Computed values

| crystal | case | functional | remark | a [Å] | b-axis length [Å] | c lattice parameter [Å] |
|---|---|---|---|---|---|---|
| polar o-phase ZrO2 (Pca2_1) doped with Al on 6.25% of cation sites, with 1.56% of the O sites vacant for charge compensation and a further 1.56% vacant uncompensated | stress-free, one quasi-random Zr30Al2O62 cell | HSE06 hybrid DFT | not checked against measurements | 5.249 | 5.033 | 5.056 |